- CoAlSi [P21/m]: optB86b-vdW formation energy -0.45 eV per atom